crystal & symmetry & case & functional & remark & result \\
\hline
clean Ag(100) surface after uptake of 0.8 O atoms/nm² & - & reaction 1/2 O2(g) → O(surface), surface unit cell of 1.33 nm² & rev-vdW-DF2//r2SCAN+rVV10 & r2SCAN+rVV10 missed its lab check & mean ΔE_rxn from zero up to this coverage -0.79 eV \\
(0001) slab in vacuum with 6 cation layers cleaved from bulk wurtzite GaN (space group P6_3mc) & - & 2×2 lateral supercell (A = 35 Å²), Cl⁻ anions added on the positive polar face and H⁺ cations on the negative one, 1 per face & r2SCAN+rVV10 & not checked against measurements; without spin, though a triplet is lower in r2SCAN+rVV10; it may have no barrier to the lower form; only metastable & avg. bond length (cation layer no. 1 from the +P surface) 1.959 Å; avg. bond length (cation layer no. 2 from the +P surface) 1.944 Å; avg. bond length (cation layer no. 3 from the +P surface) 1.941 Å; avg. bond length (cation layer no. 4 from the +P surface) 1.941 Å; avg. bond length (cation layer no. 5 from the +P surface) 1.938 Å; avg. bond length (cation layer no. 6 from the +P surface) 1.911 Å \\
indium zinc oxide (amorphous, 5 In per 1 Zn) & - & O atom (bonded to 3 In; 3.60 Å from the defect) at an O vacancy (charge +2; the missing O was bonded to 4 In; nearest metals In at 2.3 Å, In at 2.7 Å, In at 2.7 Å, In at 2.9 Å and In at 3.5 Å) & LAK on r2SCAN geometries & such values missed their lab check; a learned potential made the glass; includes a lasting rearrangement of the glass & ¹⁷O C_Q 3.38 MHz \\
Ru(0001) with 0.25 ML of O in hcp hollows, (2×2) & - & band of the Pt-C stretch of CH bonded to two C and Pt (mixed with the skeletal bend at CH bonded to two C and Pt; one mode per cell) at the reacting site after the step Pt(MeCp)Me3 → C9H15Pt* + H* (Pt(MeCp)Me3 dissociates at a C-H bond of the ring's methyl), 1.0 nm² supercell & r2SCAN+rVV10 & such values missed their lab check in r2SCAN+rVV10; the product may have lower forms & harmonic frequency 315 cm^-1; harmonic vibrational frequency upon H-to-D isotopic substitution 289 cm^-1 \\
bare Ge(100), with buckled dimers (p(2×2)) & - & etch step (*Ge)2(*GeI)GeI → the surface without it + GeI2(g) (GeI2 leaving, with its neighbour's I; once the site has reacted with 1 I2), 1.28 nm² cell & r2SCAN+rVV10 & this method missed its lab check on barriers; for the first to leave a perfect terrace; its electronic state is in doubt; the products lie above the transition state; the saddle covers only part of the step & overall barrier including desorption (largest rise from any state to a later one) 4.22 eV \\
reaction Ni(EtCp)2* → Ni(EtCp)* + (EtCp)* on Ni/Si-terminated NiSi(010) (axes b < a < c) & - & - & harmonic transition-state theory on r2SCAN+rVV10//rev-vdW-DF2 & the same calculation in rev-vdW-DF2 missed its lab check on barriers; DFT didn't follow the whole path & log10 of the forward rate coefficient in s⁻¹ at 200 °C -1.0; log10 of the forward rate coefficient in s⁻¹ at 300 °C 1.4; log10 of the forward rate coefficient in s⁻¹ at 400 °C 3.1; log10 of the reverse rate coefficient in s⁻¹ per surface site at 300 °C, for unit coverages of the reacting species -22.5; log10 γ at 300 °C, γ = reaction probability per gas-surface collision 0.0 \\
dissociation of adsorbed N2H4 into adsorbed NH2NH and H on Mo(321) with 2.4 preadsorbed Cp ligands per nm² & - & 1.67 nm² surface supercell & rev-vdW-DF2 & this method missed its lab check on clean surfaces' barriers; the layer has a lower arrangement that the search missed & barrier height from the adsorbed reactant to the transition state 0.39 eV; activation energy of the reverse reaction from the separately adsorbed products 1.26 eV \\
Zr2Al2O7 (amorphous) & - & one H2 molecule, guest stationary in the most stable position of one cell, its centre 2.26 Å from the nearest atom of the empty glass, nearest guest–host pair H–O at 2.01 Å & r2SCAN+rVV10 & a learned potential made the glass; for the intact gas, which may also react with the glass & highest harmonic vibrational wavenumber of the guest in the rigid glass 4090 cm^-1; ω_harm of the guest (2nd highest mode, fixed host) 860 cm^-1; 3rd highest harmonic frequency of the guest (host atoms fixed) 730 cm^-1; 4th largest harmonic wavenumber of the guest species with the host immobilized 660 cm^-1; 5th largest harmonic wavenumber of the guest species with the host immobilized 580 cm^-1; 6th largest harmonic wavenumber of the guest species with the host immobilized 460 cm^-1 \\
amorphous In-Ga-Zn-O (In:Ga:Zn = 1:3:6) & - & Ga atom (bonded to 4 O at 1.81 to 1.86 Å), quenched structure 7, no defects & r2SCAN with semicore states & such values missed their lab check; a learned potential made the glass & ⁷¹Ga NMR quadrupolar coupling parameter C_Q -14.2 MHz \\
a single Mg adatom at an A step (with a square microfacet) of Pd(111) & - & - & RPBE & the slab's magnetism may be an artefact & ΔE(terrace → step foot) -0.763 eV \\
W(110) with 7.1 nm⁻² of Cl added to the clean surface & - & one impact of a neutral 25 eV Ar atom, normal incidence, impact parameter 1.48 Å to Cl (1.9 Å above the top) and 0.57 Å to W (at the top), slab at 0 K, at the instant of peak force on the projectile & r2SCAN molecular dynamics & one trajectory, not a mean & force acting on the projectile 20.7 eV/Å; separation between the projectile and its nearest W neighbour 1.87 Å; vertical distance of the projectile below the host's top atom (negative above it) -1.55 Å; projectile kinetic energy 5.95 eV \\
interstitial C near the interface of amorphous SiO2 on amorphous InGaZnO4 & - & 1.4 Å into the amorphous InGaZnO4 from interface 2, bonded to 1 Ga + 2 O at charge +2, bonded to 2 O + 1 Zn at charge 0, Fermi level at the VBM of amorphous InGaZnO4, against graphite & r²SCAN & one site in one model; not converged with the cell's size; not checked against measurements & ΔEf, charge state +2 -0.77 eV \\
In0.5Ga0.5As(110) with an overlayer of Al2O3 & - & Ga atom (bonded to 1 F at 2.02 Å and 3 As at 2.43 to 2.50 Å; bonded to the added F; 1.4 Å into the In0.5Ga0.5As from the interface) at a Ga dangling bond (backed by three As) with added F (charge 0; 0.6 Å into the In0.5Ga0.5As from the interface) in a stack & HSE & one small model of the interface; the alloy is an ordered stand-in & q_IAO(Ga) in the ground state 0.35 e \\
polar o-phase (Pca21) HfO2 (101) film with 8 layers of metal ions and vacuum on both sides & - & 36 Å² surface cell with 1 O chemisorbed on each side in a peroxide configuration, polar along [001] & r2SCAN+rVV10 & not checked against measurements; it may have no barrier to the lower form; only metastable & mean bond length of peroxide O bound to 2 cations (at the polarization's positive face) 2.22 Å; mean Bader charge of peroxide O bound to 2 cations (at the polarization's positive face) -0.69 e \\
H3O⁺-assisted cleavage of the Si–N bond of Si(NHSiH3)(NH2)2-NH2 (a Si3N4 model cluster) by H3PO4 in water & - & associative mechanism, 3 additional explicit waters, preformed etchant complex at 1 mol/L & ωB97M-V/C-PCM//B3LYP-D4 & this method missed its lab check; ωB97M-V's Si-N barriers are far below those from measured etch rates & largest free energy barrier at 25 °C measured from the reactants or any preceding on- or off-pathway minimum 29.7 kJ mol⁻¹; log10 k (Eyring, per bond, k in s⁻¹, 25 °C, 1 M preassociated etchant) 7.6 \\
zinc blende BAs & - & complex of an As-on-B antisite defect and a vacant B site, charge-state-specific ground-state geometry & HSE & the spin is unsure; not checked against measurements & ε(+1/0) − E_VBM at ΔV/V = -1.5% (hydrostatic) 0.278 eV; ε(+1/0) − E_VBM at ΔV/V = +1.5% (hydrostatic) 0.319 eV; charge transition level ε(+1/0) relative to the VBM at -2% biaxial strain in the (001) plane, most favorable defect orientation 0.228 eV; charge transition level ε(+1/0) relative to the VBM at +2% biaxial strain in the (001) plane, most favorable defect orientation 0.136 eV; defect level E(+1/0) − Ev in the most stable orientation, uniaxially stressed along [110] to -1% strain 0.188 eV; defect level E(+1/0) − Ev in the most stable orientation, uniaxially stressed along [110] to +1% strain 0.248 eV \\
OH-terminated α-cristobalite SiO2(101) bearing 4.9 single Si–OH groups per square nanometer & - & Ga atom (in C2H4Ga; bonded to 2 C, and to 2 O of the surface) of the adsorbed product of the step O-GaEt2* → O-Ga(CH2CH2)* + C2H6 (earlier: GaEt3 binds at O-H and loses Et as C2H6), surface concentration Γ = 0.61 nm⁻² & HSE06 ΔSCF on r2SCAN+rVV10 geometries & its lab check passed, but had no case like this; its calibration, in a metal, may not carry over; the product may have lower forms & Ga 2p3/2 BE (vs. E_vac of the adsorbate-free surface, one-point calibration to experiment) 1123.21 eV \\
Cu & Fm-3m & ordered alloy with Hf on 1 of 16 Cu sites, neutral Cu15Hf cell of symmetry Im-3m, in tension along [110], other stresses relaxed & r²SCAN & - & true axial stress σt under 1% tensile strain 1.13 GPa; true axial stress σt under 2.5% tensile strain 2.46 GPa; true axial stress σt under 3.8% tensile strain 3.24 GPa; true axial stress σt under 4.4% tensile strain 3.51 GPa; true axial stress σt under 5% tensile strain 3.70 GPa; true axial stress σt under 5.5% tensile strain 3.79 GPa \\
gaseous CoFCl & - & name: chlorofluorocobalt & binary-encounter-Bethe (BEB) theory on G0W0 levels//ωB97X-D3(BJ) & not checked against measurements & total electron impact ionisation cross-section at 100 eV 7.49 Å²; total electron impact ionisation cross-section at 200 eV 6.69 Å²; total electron impact ionisation cross-section at 500 eV 4.42 Å²; total electron impact ionisation cross-section at 1000 eV 2.83 Å² \\
H2 adsorbed on Al/Sc-terminated Al3Sc(111) precovered with 6.0 I per nm² & - & 1.16 nm² cell & optB88-vdW//rev-vdW-DF2 & a rough estimate, and no saddle & energy for the molecule to squeeze through the adlayer, with the gas-phase molecule as zero 0.33 eV \\
amorphous In-Ga-Zn-O (In:Ga:Zn = 3:1:1) & - & In atom (bonded to 6 O; 3.11 Å from the defect) at interstitial H (charge -1; as a hydroxyl; nearest metals Ga at 2.4 Å, In at 2.5 Å, In at 2.6 Å, Ga at 2.9 Å and In at 3.1 Å) & r²SCAN & not checked against measurements; a learned potential made the glass; it may ionize in a larger cell; metals trap two of the electrons, and in HSE06 such forms are almost never as stable as charge +1; includes a lasting rearrangement of the glass; without the cell's charged background, about 0.2 eV higher per unit of positive charge; with the core hole its sign may differ & initial-state indium 1s core-electron binding energy minus its mean value in the film without defects 0.17 eV; initial-state ΔBE(In 1s) vs. the same atom without the defect 0.23 eV \\
reaction Hf(MeCp)* → Hf* + (MeCp)* on Si-terminated HfSi(210) (axes b < c < a) & - & - & rev-vdW-DF2 & this method missed its lab check; a much lower path may exist & barrier height from the adsorbed reactant to the transition state 2.00 eV \\
Al/Cu-terminated θ-CuAl2(101) with adsorbed cyclo[CH2CH2CH2CH2CH2CH2CH2CH2] & - & - & RPBE//rev-vdW-DF2 & the same calculation in rev-vdW-DF2 missed its lab check & adsorption energy E_ads (negative = bound) 0.26 eV; E_f (vs. CH4(g), H2(g)) 7.06 eV \\
the third transition state in the aqueous cleavage of the Ta-O bond of TaO(OH)2-OTaO(OH)2 (a cluster model of Ta2O5) by HF & - & 6 further explicit waters, etchant at 1 mol/L, a path on which the metal first binds the new group; at this point: Ta-O breaks & ωB97M-V/SMD//B3LYP-D4 & - & WBI of the Ta–O bond to the leaving group 0.05; IAO net charge q(Ta) of the central atom 1.99 e; leaving-oxygen IAO charge -0.78 e \\